Simulation summary

| Formula | Case | Method | Remark | Contrib. of named motion to band [%] |
|---|---|---|---|---|
| pristine Mo(110) | band of the bend of CH bonded to two C and two Mo (mixed with the bend of CH bonded to two C and Mo; the 4th highest in wavenumber of 5 such; 2 modes per cell) at the reacting site after the step C5H5* → C5H4* + H* (earlier: Cp is adsorbed alone), 1.1 nm² cell | r2SCAN+rVV10 | the product may have lower forms | 54 |
| OH-terminated α-cristobalite SiO₂(101) with 4.9 single Si-OH groups per nm² | band of the bend of OH bonded to Si (the highest in wavenumber of 3 such; one mode per cell) at the reacting site after the step O-H* + RuCpEt(CO)2 → O-Ru(C5H5)(CO)2* + C2H6, 1.6 nm² cell | r2SCAN+rVV10 | the product may have lower forms | 76 |
| pristine Ru(0001) | band of the skeletal bend at N bonded to two C and two Ru (mixed with the rock of CH3 bonded to N; symmetric Ru-N stretch of N bonded to two C and two Ru; the highest in wavenumber of 3 such; one mode per cell) at the reacting site before the step NMe2* → NMe* + CH3* (earlier: NMe2 is adsorbed alone), 1.0 nm² cell | r2SCAN+rVV10 | - | 50 |
| clean, 2×1-reconstructed (001) face of silicon | band of the wag of SiH2 bonded to C and Si (mixed with the umbrella of SiH3 bonded to Si; one mode per cell) at the reacting site after the step Si2H6(g) → Si2H5* + H* (at the two atoms of one dimer (bare Si and bare C)), 2.4 nm² cell | r2SCAN+rVV10 | the product may have lower forms | 34 |
| pristine Rh(111) | band of the umbrella of CH3 bonded to two Rh (mixed with the antisymmetric deformation of CH3 bonded to two Rh; one mode per cell) at the reacting site after the step AlMe3 → AlMe2* + Me*, 1.0 nm² cell | r2SCAN+rVV10 | the product may have lower forms | 69 |
| β-Si₃N₄(0001) with NH₂ and NH coverages of 6.0 and 6.0 nm⁻² | band of the bend of NH bonded to two Si (mixed with the wag of CH2 bonded to C and Si; one mode per cell) at the reacting site after the step N-H* + Si(nPr)(OMe)3 → N-Si(nPr)(OMe)2* + MeOH, 1.5 nm² cell | r2SCAN+rVV10 | the product may have lower forms | 46 |
| amorphous InGaZnO₄ slab bearing 6.9 OH per square nanometer of surface | band of the rock of CH3 bonded to C (the 2nd highest in wavenumber of 3 such; 2 modes per cell) at the reacting site before the step O-H* + O-SiH2(NHtBu)* → (O)2SiH2* + tBuNH2 (earlier: SiH2(NHtBu)2 binds at O-H and loses NHtBu as tBuNH2), 1.2 nm² cell | r2SCAN+rVV10 | one small patch, and a learned potential made the glass | 79 |
| hydroxyl-terminated α-Al₂O₃(0001) (15.3 μ-OH/nm²) | band of the symmetric Al-O stretch of OH bonded to two Al (one mode per cell) at the reacting site after the step O-H* + (O)2HfCl2* → (O)3HfCl* + HCl (earlier: HfCl4 binds at O-H and loses Cl as HCl, then the grafted group loses Cl as HCl to another O-H), 1.4 nm² cell | r2SCAN+rVV10 | the product may have lower forms; less sure, as it couples to atoms that were held | 44 |